Simulation summary

Within MS-B86bl, Fe5Pt2PdNi2 (space group P4/mmm) is found to have a total magnetic moment per atom of 1.70 Bohr magnetons per atom.
Within MACE-MPA-0 (machine-learned potential), MnFe3Co3 (space group Fmm2) is found to have a GH of 71.51 GPa, a Hill-averaged Young's modulus of 187.4 GPa, a polycrystalline Poisson's ratio ν (Hill average) of 0.310, a longitudinal sound speed in the polycrystalline material of 5.622 km s⁻¹, an isotropic aggregate VS of 2.950 km s⁻¹ and an elastic Debye temperature θD of 434.8 K.
Within DFT-HSE06, Pb5Hf3Ti2O15 (space group R3m) (at 10 GPa) is found to have a ΔV/V of -5.865 %.
Zn4TeSSe2 (space group Cm) (-1.2% uniaxial strain along [010]) was studied in PET-OMat-S (machine-learned potential), where its energy difference ΔE with respect to the unstrained lattice equals 0.834 meV atom⁻¹ and its uniaxial tensile stress (negative in compression) equals -0.913 GPa.
Within MACE-MPA-0 (machine-learned potential), NiCuAl (space group Imma) is found to have a lowest optical phonon frequency at Γ (imaginary shown as negative) of -86.97 cm^-1.
Within mBJ, Al6As5Sb (space group Pm) is found to have a calculated smallest direct gap of 1.575 eV.
Within SevenNet-0 (machine-learned potential), Ti2CoCuAl4 (space group R-3m) is found to have an average volume per atom of 14.4 Å^3/atom.
scheelite LuNbO4 (space group I41/a) (+1.6% biaxial strain in the (001) plane) was studied in DFT-PBEsol, where its energy difference ΔE with respect to the unstrained lattice equals 6.131 meV atom⁻¹ and its average in-plane stress (σxx + σyy)/2 (tensile > 0) equals 5.374 GPa.
Sr2Cu2HgO2Se2 (space group I4/mmm) was studied in WC (remark: doubtful: it includes the strain energy of another functional's geometry), where its E_f equals -1.13 eV/atom.
Within DFT (LDA), Nb2VReS8 (space group Imm2) (remark: doubtful: it includes the strain energy of another functional's geometry) is found to have an E_f of -1.12 eV/atom.
Y5O7 (space group C2/m) (+4.5% uniaxial strain along [010], other dimensions held) was studied in PET-OMat-S (machine-learned potential), where its energy difference ΔE with respect to the unstrained lattice equals 17.85 meV atom⁻¹ and its uniaxial tensile stress (negative in compression) equals 8.638 GPa.
Cd2Hg2Te3S (space group P1) was studied in HSE03, where its calculated energy band gap equals 0.56 eV.